Calculated properties

Compound	Symmetry	System	Functional	Remark	Isotropic ¹³⁹La hyperfine coupling a [MHz]	Axial ¹³⁹La hyperfine coupling b (A∥ = a + 2b) [MHz]
hexagonal La2O3	P-3m1	Hf on La's site next to Sr on La's site, charge +1, spin 1/2, about C1 symmetry, nucleus: La with 7 O at 2.33 to 2.75 Å, 2.66 Å from the atom with the most spin	HSE06	a lower, rearranged state exists; the isotropic part lacks core polarization	7.16	17.5